With DFT-PBEsol, we obtain for Bi incorporated on the Mo sublattice (BiMo) in Chevrel-phase Mo3Te4 (sublattice concentration 1/12) a ΔE_sub of 2.61 eV.
Calculations on C incorporated on the N sublattice (CN) (site 4 of 4) in trigonal ZrTi2N3 (No. 164) (sublattice concentration 1/24) with r2SCAN+D3(BJ) (remark: doubtful: it includes the strain energy of another functional's geometry) yield a ΔE_sub of 1.86 eV.
Calculations on the neutral O interstitial (O_i) in cubic Ni7Zn (No. 225) (Ni-rich limit, 32-atom supercell) with vdW-DF2 (remark: doubtful: it includes the strain energy of another functional's geometry) yield a formation energy E_f of 1.33 eV.
With DFT-r2SCAN, we obtain for monoclinic InAl2PSb2 (No. 8) a volume of 28.1 A^3/atom.
Calculations on Mg2Zn3S2Te3 (R3m) with SevenNet-l3i5 (machine-learned potential) yield a G_VRH of 18.08 GPa, a Hill-averaged Young's modulus of 48.01 GPa, an elastic stiffness c11 of 77.07 GPa, an elastic stiffness c12 of 36.79 GPa, an elastic stiffness c13 of 28.28 GPa and an elastic stiffness c33 of 77.54 GPa.
With DFT (LDA), we obtain for a neutral Cu antisite on the Ni site (CuNi) in tetragonal YNiCuSi2 (No. 119) (simulation box of 25 atoms) a DOS near EF (about ±0.4 eV) of 0.363 states/eV per atom.
Calculations on a neutral S vacancy (VS) (site 6 of 7) in monoclinic ZrSn3S7Se (No. 6) (36-atom simulation cell, with respect to the elemental phases) with rVV10 yield a formation energy E_f of 1.39 eV.
With MS-B86bl, we obtain for tetragonal ordered In0.5Ga0.5As (No. 123) a DOS near EF (about ±0.4 eV) of 0.505 states/eV per atom and a ΔH_mix relative to InAs (Fm-3m) and GaAs (Fm-3m) of 43.26 meV per atom.
With DFT-PBEsol, we obtain for Ge incorporated on the As sublattice (GeAs) in triclinic Sr2SbSnAs (No. 2) (sublattice concentration 1/6) a ΔE_sub of 1.78 eV.
Calculations on orthorhombic La3YBi4 (No. 65) with DFT-HSE06 yield a theoretical energy band gap of 0.00 eV.
Calculations on rhombohedral LaPu2B6C3 (No. 166) with DFT-PBEsol (remark: not the ground state) yield a DOS near EF (about ±0.4 eV) of 0.970 states/eV per atom, a spin polarization near the Fermi level of 70.92 %, a highest Γ-point phonon frequency of the simulation cell of 1355 cm⁻¹, a highest spin magnetic moment among all atomic sites of 4.140 μB and a ΔH_mix relative to PuB2C (R-3m) and LaB2C (R-3m) of -5.907 meV per atom.
With DFT-r2SCAN, we obtain for Te incorporated on the I sublattice (TeI) in rhombohedral Na2ScO6I (No. 148) (sublattice concentration 1/4) a ΔE_sub of -1.39 eV.